Formula & Case & Method & Remark & Result \\
\hline
one C atom filling a monovacancy 1.9 Å beneath the Pd(100) surface & C does not stay on-site when relaxed & BEEF-vdW on rescaled rev-vdW-DF2 geometries & the same calculation in rev-vdW-DF2 missed its lab check on pure metals; metastable, as a structure with a displaced host atom lies lower & ΔE_f(C_Pd) vs. CH4(g) − 2 H2(g) and solid Pd 2.28 eV; energy of segregation from the corresponding site 3.9 Å deep to this site (negative if favorable) -0.18 eV \\
one Sb atom filling a monovacancy 3.7 Å beneath the Rh(100) surface & - & r2SCAN+rVV10 on rescaled rev-vdW-DF2 geometries & the same calculation in rev-vdW-DF2 missed its lab check on pure metals & E_subst for Sb replacing Rh, with μ(Sb) = E(SbH3, gas) − (3/2)E(H2, gas) and μ(Rh) = E(solid Rh) per atom -1.78 eV \\
Sb in place of one Si atom in the top plane of the Si-terminated IrSi(011) surface & axes b < a < c & rev-vdW-DF2 & this method missed its lab check on pure metals & E_subst for Sb replacing Si, with μ(Sb) = E(SbH3, gas) − (3/2)E(H2, gas) and μ(Si) = E(solid Si) per atom -1.66 eV \\
one As atom filling a monovacancy 4.4 Å beneath the Ir(111) surface & - & rev-vdW-DF2 & this method missed its lab check on pure metals & E_subst for As replacing Ir, with μ(As) = E(AsH3, gas) − (3/2)E(H2, gas) and μ(Ir) = E(solid Ir) per atom 0.75 eV \\